r²SCAN+U shifted to the HSE06 gap gives PaCo$_{2}$Rb$_{2}$O$_{6}$ (Cm) a refractive index at 589 nm (perpendicular to the ab plane) of 1.91, a refractive index at 589 nm (along a) of 2.11 and a refractive index at 589 nm (along b) of 2.11.
r²SCAN+rVV10 shifted to the HSE06 gap predicts that K2Ge3Te5 (C2/m) has a refractive index at 589 nm (at 12° from c) of 2.26, a refractive index at 589 nm (at 43° from a) of 3.18 and a refractive index at 589 nm (along b) of 3.43.
r²SCAN+rVV10 shifted to the HSE06 gap predicts that cadmium fluorosulfate (P$\bar{3}$) has a refractive index at 589 nm (across c) of 1.57 and a refractive index at 589 nm (along c) of 1.51.
r²SCAN shifted to the HSE06 gap gives SrAgScSe3 (Pnma) a refractive index at 589 nm (along a) of 2.90, a refractive index at 589 nm (along b) of 2.98 and a refractive index at 589 nm (along c) of 3.05.
r²SCAN+rVV10 shifted to the HSE06 gap predicts that ThPdTe$_{2}$ (P3m1) has a refractive index at 589 nm (across c) of 3.86 and a refractive index at 589 nm (along c) of 3.61.
r²SCAN+rVV10 shifted to the HSE06 gap predicts that Ga$_{2}$Se$_{2}$S (Imm2) has a refractive index at 589 nm (along a) of 2.69, a refractive index at 589 nm (along b) of 2.70 and a refractive index at 589 nm (along c) of 2.70.
r²SCAN+U shifted to the HSE06 gap gives Ra3Nb2VO9 (P-3m1) a refractive index at 589 nm (across c) of 3.20 and a refractive index at 589 nm (along c) of 3.59.
r²SCAN shifted to the HSE06 gap + SOC gives BiAs$_{2}$S$_{4}$ (P1) a refractive index at 589 nm (at 37° from b) of 3.58, a refractive index at 589 nm (at 13° from a) of 3.96 and a refractive index at 589 nm (at 27° from c) of 3.99.
r²SCAN+rVV10 shifted to the HSE06 gap gives NiTeSe$_{2}$ (P2$_{1}$) a refractive index at 589 nm (along a) of 4.21, a refractive index at 589 nm (perpendicular to the ab plane) of 5.78 and a refractive index at 589 nm (along b) of 5.92.
r²SCAN shifted to the HSE06 gap predicts that LaAsP (P2$_{1}$/c) has a refractive index at 589 nm (at 25° from c) of 3.79, a refractive index at 589 nm (at 41° from a) of 4.25 and a refractive index at 589 nm (along b) of 4.48.
r²SCAN+rVV10 shifted to the HSE06 gap gives NH4ZrF5·H2O (P21/c) a refractive index at 589 nm (at 27° from a) of 1.49, a refractive index at 589 nm (at 49° from c) of 1.51 and a refractive index at 589 nm (along b) of 1.53.
r²SCAN shifted to the HSE06 gap gives HoTbCF$_{2}$ (P3m1) a refractive index at 589 nm (across c) of 3.50 and a refractive index at 589 nm (along c) of 2.55.
r²SCAN+U shifted to the HSE06 gap predicts that WCo$_{2}$Sr$_{3}$O$_{9}$ (C2/m) has a refractive index at 589 nm (along c) of 2.41, a refractive index at 589 nm (along b) of 2.45 and a refractive index at 589 nm (perpendicular to the bc plane) of 2.48.
r²SCAN+U shifted to the HSE06 gap gives KFe$_{2}$O$_{6}$ (P$\bar{1}$) a refractive index at 589 nm (at 15° from a) of 3.20, a refractive index at 589 nm (at 46° from c) of 3.45 and a refractive index at 589 nm (at 44° from b) of 4.50.
r²SCAN+rVV10 shifted to the HSE06 gap gives BiAuNa$_{2}$ (Cmcm) a refractive index at 589 nm (along a) of 3.82, a refractive index at 589 nm (along b) of 3.73 and a refractive index at 589 nm (along c) of 2.69.
r²SCAN shifted to the HSE06 gap predicts that YCsSiO$_{4}$ (P2$_{1}$/m) has a refractive index at 589 nm (nearly perpendicular to the ab plane) of 1.70, a refractive index at 589 nm (along b) of 1.70 and a refractive index at 589 nm (at 6° from a) of 1.73.
r²SCAN shifted to the HSE06 gap predicts that PtCeSr$_{2}$O$_{6}$ (C2/m) has a refractive index at 589 nm (along b) of 2.28, a refractive index at 589 nm (at 11° from a) of 2.30 and a refractive index at 589 nm (at 24° from c) of 2.33.
r²SCAN shifted to the HSE06 gap predicts that TlHF$_{3}$ (C2/c) has a refractive index at 589 nm (perpendicular to the bc plane) of 1.74, a refractive index at 589 nm (along b) of 1.80 and a refractive index at 589 nm (along c) of 1.87.
r²SCAN shifted to the HSE06 gap predicts that ZnSO4 (Cmcm) has a refractive index at 589 nm (along a) of 1.69, a refractive index at 589 nm (along b) of 1.70 and a refractive index at 589 nm (along c) of 1.71. Measurements on ZnSO4 (Pnma) find a refractive index of 1.658 (298 K).
r²SCAN+rVV10 shifted to the HSE06 gap gives Rb3AgNp2S6 (C2/m) a refractive index at 589 nm (perpendicular to the ab plane) of 2.25, a refractive index at 589 nm (at 26° from a) of 2.68 and a refractive index at 589 nm (at 26° from b) of 3.25.
r²SCAN shifted to the HSE06 gap predicts that AlGa$_{7}$O$_{12}$ (P$\bar{1}$) has a refractive index at 589 nm (at 36° from b) of 1.85, a refractive index at 589 nm (at 39° from a) of 1.87 and a refractive index at 589 nm (at 42° from c) of 1.87.
r²SCAN shifted to the HSE06 gap gives BaRuOF4 (Pbcm) a refractive index at 589 nm (along a) of 1.84, a refractive index at 589 nm (along b) of 4.20 and a refractive index at 589 nm (along c) of 5.85.
r²SCAN shifted to the HSE06 gap predicts that LiCl·H$_{2}$O (Cmcm) has a refractive index at 589 nm (along a) of 1.64, a refractive index at 589 nm (along b) of 1.61 and a refractive index at 589 nm (along c) of 1.62. When LiCl(H2O) (tetragonal, P42/nmc) is measured, the refractive index is 1.63 (at 589 nm).
r²SCAN+rVV10 shifted to the HSE06 gap predicts that C$_{12}$H$_{19}$BO$_{3}$ (P$\bar{1}$) has a refractive index at 589 nm (at 50° from c) of 1.54, a refractive index at 589 nm (at 30° from a) of 1.74 and a refractive index at 589 nm (at 45° from b) of 1.83.